Simulation summary

With DFT-r2SCAN, we obtain for F7Rb2Re (C2/c, monoclinic) a quadrupole coupling size (Re) of 1071 MHz and a highest NQR line (Re) of 316 MHz.
With DFT-r2SCAN, we obtain for ordered Ni2Ga0.5Al0.5 (C2/m, monoclinic) a quadrupole coupling size (Al) of 2.18 MHz and a highest NQR line (Al) of 0.645 MHz.